First-principles data

formula & space group & case & method & remark & result \\
\hline
Ba2ZnSi2O7 & #15 & Al_Zn, optimal growth conditions for forming the defect & r2SCAN with HSE06 band edges & further charges may be stable & formation energy for EF in the middle of the band gap -0.75 eV \\
In2TeSe4 & I4/m & interstitial Te & r2SCAN+rVV10 with HSE06 band edges & - & number of unpaired spins in charge state +4 0.00; number of unpaired spins in charge state +3 1; number of unpaired spins in charge state +2 0.00; number of unpaired spins in charge state 0 0.00; number of unpaired spins in charge state -2 0.00 \\